Calculated properties

PET-OMat-S+D3(BJ) (machine-learned potential) predicts that Cd4HgTe3Se2 (space group Imm2) has a Hill-averaged shear modulus G_H of 12.34 GPa, a Young's modulus (Voigt–Reuss–Hill average) of 33.76 GPa, a frequency of the highest optical mode at Γ in the computed cell of 185.0 1/cm, an energy relative to the composition-weighted average of Cd₄HgTe₅ and Cd₄HgSe₅ in their Imm2 forms of 8.345 meV atom⁻¹, a VRH Poisson's ratio of 0.368 and a longitudinal sound velocity v_l (polycrystalline) of 3.107 km s⁻¹.
PET-OMat-S (machine-learned potential) gives SnSi₂(100) (space group I4̄m2) (4.1-Å-thick slab passivated with hydrogen) a surface energy γ relative to the bulk crystal and gas-phase H₂ of 0.146 J/m2.